Simulation summary

crystal & case & functional & remark & result \\
\hline
In-Ga-Zn oxide (amorphous, 2:1:3 metal atomic ratio) & Ga atom (bonded to 4 O; 3.55 Å from the defect) at an O vacancy holding two H (charge 0; as two H on metals; the missing O was bonded to 1 In and 2 Zn; nearest metals Zn at 2.2 Å, In at 2.2 Å, Zn at 2.4 Å, In at 2.9 Å and Zn at 3.2 Å) & LAK on r²SCAN geometries & such values missed their lab check; a learned potential made the glass & ⁷¹Ga quadrupole coupling C_Q (eQV_zz/h) 15.6 MHz \\
clean TiN(100) surface & reaction C4H12NSi* + H2O → C4H13NOSi + H* at a full inhibitor layer of bis(dimethylamino)dimethylsilane (bound by SiMe2(NMe2)2 → SiC4H12N* + C2H6N*; 1.1 per nm²), 1.78 nm² supercell, gas pressure 10 Pa & transition-state theory on optB88-vdW//r²SCAN+rVV10 & r2SCAN+rVV10 missed its lab check on layers' densities and losses; from a constrained structure, not a true saddle; its electronic state is in doubt; with estimated vibrations & lg(r_net / s⁻¹) per site, competing pathways excluded, T = 150 °C -18.3; lg(r_net / s⁻¹) per site, competing pathways excluded, T = 250 °C -14.2; lg(r_net / s⁻¹) per site, competing pathways excluded, T = 350 °C -11.4; lg(r_net / s⁻¹) per site, competing pathways excluded, T = 450 °C -9.3 \\
H–Si(111) (one H on each surface Si) & ordered monolayer of the alkene C14H12 (Si-H* + R-CH=CH2 → Si-CH2CH2R*, R = biphenyl-4-yl), 5.21 molecules per square nanometre, with 2 in the computational cell & rev-vdW-DF2 & this kind of calculation missed its lab check & film thickness from the topmost atom of the uncoated substrate to the topmost atom of the monolayer, ignoring hydrogen 11.3 angstrom \\
gaseous SiCl2(NCMe) & name: (acetonitrile)dichlorosilicon & r²SCAN-D4//ωB97X-D3(BJ) & not checked against measurements & vertical IE 8.01 eV; adiabatic ionization energy 7.09 eV; adiabatic electron affinity for forming the anion as weakly bound fragments 1.37 eV; vertical detachment energy of the anion (weakly bound fragments) 2.07 eV \\
gas-phase reaction IrH2⁻ → IrH⁻ + H & - & ωB97M-V//ωB97X-D3(BJ) & not checked against measurements; a ground state's spin is unsure & energy change on dissociation at 0 K 2.62 eV \\
amorphous InGaZnO4 of low density (5.53 g/cm³) & O atom (bonded to 1 In, 1 Ga and 1 Zn; 2.50 Å from the defect) at an O vacancy holding one H (charge -1; as H on metal; the missing O was bonded to 2 In and 1 Zn; nearest metals Zn at 1.7 Å, In at 1.7 Å, In at 2.3 Å, Zn at 3.2 Å and In at 3.3 Å) & HSE06 on r²SCAN geometries & such values missed their lab check; a learned potential made the glass; metals trap two of the electrons, and in HSE06 such forms are almost never as stable as charge +1 & ¹⁷O C_Q 5.72 MHz \\
Al(N(CH3)2)(acac)* → Al(acac)* + N(CH3)2* on the Al/Ni-terminated NiAl(110) surface & acac: acetylacetonate & harmonic transition-state theory on r²SCAN+rVV10//rev-vdW-DF2 & the same calculation in rev-vdW-DF2 missed its lab check on barriers & log10 k_fwd (s⁻¹) at 200 °C 0.5; log10 k_fwd (s⁻¹) at 300 °C 2.8; log10 k_fwd (s⁻¹) at 400 °C 4.4; log10(k_rev/s⁻¹) at 300 °C, per site at unit coverages 11.2 \\
phosphorus substituted for silicon at the coincidence interface between silicon-terminated CoSi2(111) and tantalum-terminated WC-structured TaN(0001) & interfacial solute density of one atom per 0.86 nm², 7:12 surface cells in coincidence at 10.9°, TaN side strained by -2.2% and -2.2% & DFT-r2SCAN & this method missed its lab check; an idealized interface, with no sites tried inside the TaN; the conductor would break within itself first & change in Griffith work of interfacial separation per solute atom (Rice-Wang, negative if embrittling), solute on the TaN fracture surface -0.41 eV; change in ideal work of separation per unit area on solute segregation, solute remaining on the TaN surface -0.08 J m⁻² \\